DFT results

Task: estimate the r2SCAN meta-GGA result for ordered Cd0.5Hg0.5Se [P4/mmm] (input structure in space group P4/mmm).
Answer: atomic volume 23.4 Å^3/atom

Task: estimate the rigid-ion Morse (force field) result for ordered Mg0.25Zn0.75O [P3m1] (biaxially strained by +2.4% in the (0001) plane, cell otherwise fixed).
Answer: strain energy 13.19 meV per atom and mean in-plane normal stress in the tension-positive convention 7.062 GPa

Task: estimate the PET-MAD-S 1.6 (machine-learned potential) result for AgCuAl2 [R3m] ((11-20) plane strained biaxially by -1%).
Answer: atomic volume 15.0 Å^3/atom

Task: estimate the PBEsol+U result for cubic SrTiO3 (uniaxial [001] strain of +1.5%).
Answer: strain energy 2.287 meV per atom and applied uniaxial stress (σ > 0 for tension) 4.282 GPa